Computed values

1. tetragonal SrSnO3 in I4/mcm, +3% biaxial strain in the (100) plane: rigid-ion Morse (force field) ΔE vs. the undeformed cell 21.41 meV per atom, half-trace of the in-plane stress tensor (compression negative) 8.156 GPa
2. Pt5NiGe2Si2 in Cm, #8, -2% biaxial strain parallel to (001): PBE (remark: doubtful: it includes the strain energy of another functional's geometry) ΔE vs. the undeformed cell 30.69 meV per atom